Calculated properties

Compound & Space group & System & Functional & Remark & Substitution energy E$_{sub}$ [eV] \\
\hline
Ta5Nb2MoC8 & C2/m & Bi substituting for Ta (site 1 of 4), 1 in 10 & LDA & doubtful: it includes the strain energy of another functional's geometry & 7.83 \\